Calculations on the gas-phase abstraction Ni(Me-amd)2 + CH3 → Ni(CH3NC(CH3)NCH2)(Me-amd) + CH4 (Me-amd: N,N'-dimethylacetamidinate) with ωB97X-D3(BJ) (remark: spin-contaminated) yield a q_Ni (Hirshfeld, product 1) of 0.20 e.